rock-salt ScS (Fm-3m), -0.75% uniaxial strain along [001] | rev-vdW-DF2 (remark: without LO-TO splitting) | top zone-centre optical mode 336 cm^-1
Ba2CdB2O6 (C2/m) | r2SCAN meta-GGA (remark: without LO-TO splitting) | top zone-centre optical mode 1230 cm^-1
NaLi2MoF6 (R-3), +1.5% uniaxial strain along [0001] | HSE06 hybrid DFT (remark: without LO-TO splitting) | top zone-centre optical mode 531 cm^-1
SiGe9 (I-4m2) | PET-OMAD-S (machine-learned potential) (remark: without LO-TO splitting) | top zone-centre optical mode 380 cm^-1